Simulation summary

Calculations on L12 CrPd$_{3}$ (Pm$\bar{3}$m) (+1.6% (001) biaxial strain, out-of-plane dimension fixed) with DFT-r2SCAN yield a density of states within about 0.4 eV of the Fermi energy of 1.132 states/eV per atom, a maximum spin magnetic moment on a single atom of 3.631 μ_B, a strain-induced change in total energy of 8.037 meV atom⁻¹ and a mean biaxial stress (tension positive) of 5.137 GPa.

With r2SCAN+D3(BJ), we obtain for HSbTe$_{2}$ (C2/m) a lowest photon energy hν with α ≥ 10 μm⁻¹ of 1.639 eV, a R(589 nm) of 47.08 %, a real refractive index (589 nm) of 4.630, an extinction coefficient at 589 nm of 1.816, a real refractive index (193 nm) of 1.151 and an extinction coefficient at 193 nm of 1.341.

With PET-MAD-S 1.6 (machine-learned potential), we obtain for Ta$_{6}$Sn$_{2}$As (P$\bar{6}$2m) a polycrystalline shear modulus in the Voigt-Reuss-Hill approximation of 63.20 GPa, a Hill-averaged Young's modulus of 167.3 GPa, an elastic modulus C$_{11}$ of 245.5 GPa, an elastic modulus C$_{12}$ of 116.5 GPa, an elastic modulus C$_{13}$ of 127.9 GPa and an elastic modulus C$_{33}$ of 196.8 GPa.

With DFT (LDA), we obtain for PtNi$_{2}$CuGa$_{4}$ (P4mm) (remark: doubtful: it includes the strain energy of another functional's geometry) a formation enthalpy of -0.34 eV atom⁻¹.

With rev-vdW-DF2, we obtain for CuC$_{2}$N$_{3}$ (copper(I) dicyanamide) (Cmcm) (sheared by +3.6% between the [001] and [100] axes) (remark: doubtful) a hole effective mass (harmonic mean over directions) of 1.091 m_0.

Calculations on Al$_{7}$Mn$_{2}$ (C2/m) with PET-OMat-S (machine-learned potential) yield a mean atomic volume of 14.4 Å3/atom.

Calculations on ScAg$_{2}$O$_{4}$ (I4$_{1}$/a) with DFT-PBEsol yield a formation enthalpy of -1.33 eV atom⁻¹.

With PET-OMAD-S (machine-learned potential), we obtain for Sr$_{2}$MgTe$_{3}$ (P$\bar{3}$m1) a frequency of the lowest Γ-point optical mode (negative values denote imaginary frequencies) of 63.04 1/cm.

Calculations on NaBiW$_{2}$S$_{8}$ (C2/m) with DFT-r2SCAN yield a computed minimum direct energy gap of 0.687 eV.

With r2SCAN+D3(BJ), we obtain for trigonal Se (P3121) (remark: doubtful: it relaxed to a cell whose proportions differ from the given one's by over 8%) a lowest photon energy hν with α ≥ 10 μm⁻¹ of 1.629 eV, a R(589 nm) of 34.57 %, a real refractive index (589 nm) of 3.758, an extinction coefficient at 589 nm of 0.581, a real refractive index (193 nm) of 1.670 and an extinction coefficient at 193 nm of 1.159. In the lab, it shows a refractive index of 3 (at 589 nm, in the basal plane, 298 K).

Calculations on Ca$_{2}$CrI$_{6}$ (P$\bar{3}$1m) (pressure: 1 GPa) with PBEsol+DMFT yield a highest long-lived on-site d-electron moment in the paramagnetic (PM) phase of 4.013 μ_B and a highest instantaneous on-site magnetic moment of the d electrons of 4.067 μ_B.

Calculations on CoAgRu$_{5}$ (R3m) with DFT-PBEsol yield a mean atomic volume of 13.5 Å3/atom.

With DFT-HSE06, we obtain for Pb$_{2}$ZnO$_{2}$Cl$_{2}$ (C2/m) (ε$_{biax}$ = +1.5% in the (001) plane) a computed minimum direct energy gap of 3.574 eV.

Calculations on LN-type zinc metastannate (ε$_{biax}$ = +1.5% in the (11$\bar{2}$0) plane) with DFT-HSE06 yield a computed E$_{gap}$ of 2.95 eV. When unstrained ZnSnO3 (R3c) is measured, the band gap is 3.4 eV.

With N12-SX, we obtain for Mg$_{3}$NiO$_{4}$ (Cmmm) a hole effective mass (harmonic mean over directions) of 1.901 m_0 and a maximum spin magnetic moment on a single atom of 1.688 μ_B.

Calculations on CsKSe (P4/nmm) (on the lattice of CsTlSe) with DFT-HSE06 yield a computed E$_{gap}$ of 2.95 eV.